BaLaCuS3 [P21/m]
functional: r²SCAN
remark: doubtful
hole effective mass (harmonic mean over directions): 1.645 m_e

CaCdP [No. 12]
functional: GGA-PBEsol
hole effective mass (harmonic mean over directions): 0.623 m_e
polycrystalline shear modulus in the Voigt-Reuss-Hill approximation: 29.54 GPa
Young's modulus (Voigt–Reuss–Hill average): 75.49 GPa
maximum phonon frequency at Γ (simulation cell): 279.9 cm-1
median optical transition energy: 3.135 eV
Poisson's ratio (Voigt–Reuss–Hill average): 0.278

MgSiN2 [Cm]
functional: r²SCAN
remark: doubtful
hole effective mass (harmonic mean over directions): 1.311 m_e

CsKCAs2 [No. 8], periodic 3/3 multilayer
functional: r²SCAN+D3(BJ)
remark: doubtful
hole effective mass (harmonic mean over directions): 1.122 m_e